Computed values

adsorbed N2H4 on Pt(111)
functional: rev-vdW-DF2
minimum bond length from adsorbed-species nitrogen to surface platinum: 2.11 Å
d(N–H) in the adsorbate: 1.03 Å
nitrogen–nitrogen bond length in the adsorbate: 1.44 Å